[r2SCAN] Ta5Pd [P-1, #2]: calculated band gap = 0.00 eV
[PBEsol+DMFT] Mn2Co3Al [Cmmm], (010) surface, 11.9 Å film: calculated band gap = 0.00 eV
[HSE06] TiNb3Al12 [Im-3m, #229]: calculated band gap = 0.00 eV
[HSE06] Ba2CuZn [R3m], (11-20) surface, 8.9 Å film: calculated band gap = 0.00 eV
[PBEsol] Mn4FePtNi4 [P4mm, #99], (110) surface, slab thickness = 6.1 Å: calculated band gap = 0.00 eV
[HSE06] Cu2HfS3 [P2_1/m, #11], (100) surface, slab thickness = 12.1 Å: calculated band gap = 1.49 eV
[HSE06] CaSc4Ga5 [P4/mmm]: calculated band gap = 0.00 eV
[EV93] TaPt5 [Cmmm], (010) surface, 11.8 Å film: calculated band gap = 0.00 eV
[r2SCAN+SOC] Ca5Pd4Ag [P4/mmm, #123], (101) surface, slab thickness = 3.4 Å: calculated band gap = 0.00 eV
[WC] MgPb2SSe2 [Imm2, #44], (010) surface, slab thickness = 11.8 Å: calculated band gap = 0.82 eV
[r2SCAN0] CaH2 [Fm-3m]: calculated band gap = 2.03 eV
[PBEsol] K2Po [Fm-3m], (111) surface, 4.8 Å film: calculated band gap = 1.71 eV
[HSEsol] Ra2LaOsO6 [Fm-3m], (110) surface, 6.1 Å film (remark: not the ground state): calculated band gap = 1.31 eV
[HSE06] Sc2Ni6Si, (100) film, about 8 Å thick (on the ordered crystal's own axes), with Pt for the outermost Ni: calculated band gap = 0.00 eV
[HSE06+D3] AsO2 [Pnma, #62]: calculated band gap = 5.49 eV
[HSE06] CoNi2, (001) film, about 10 Å thick, with Pt for the outermost Ni: calculated band gap = 0.00 eV
[r2SCAN+rVV10] NiAgBi2 [P-3m1, #164], (10-10) surface, slab thickness = 11.1 Å: calculated band gap = 0.00 eV
[r2SCAN] Zn3HgSSe3 [Pm, #6]: calculated band gap = 1.10 eV
[HSE06] MnFe2Ge [F-43m, #216], (110) surface, slab thickness = 6.0 Å: calculated band gap = 0.00 eV
[HSE06] Pb4CdS5 [I4/m, #87], (001) surface, slab thickness = 8.8 Å: calculated band gap = 1.84 eV
[PBEsol] TiTa2Ru5Al2 [P4/mmm]: calculated band gap = 0.00 eV
[HISS] URuB4 [Cmmm], (010) surface, 4.7 Å film: calculated band gap = 0.00 eV
[r2SCAN50] CsRbH2Cl4 [I422, #97]: calculated band gap = 9.42 eV
[rVV10] Hf3PtS4Te4 [P2/m, #10], 2D form, 1 monolayer: calculated band gap = 0.00 eV